According to PBEsol on HSE06 geometries, a beryllium–nitrogen defect pair (Be_B–N_B) in hexagonal boron nitride (at the measured lattice, charge 0, spin 1/2, about Cs symmetry, nucleus: B with 3 N at 1.43 to 1.48 Å, 2.47 Å from the atom with the most spin) has an isotropic ¹¹B hyperfine coupling constant of -2.33 MHz, a dipolar hyperfine coupling T of ¹¹B (A∥ = a_iso + 2T) of 0.46 MHz, a ¹¹B quadrupolar coupling constant CQ of 3.14 MHz and a spin-up minus spin-down electron count in the atom's Voronoi cell of 0.014 electrons.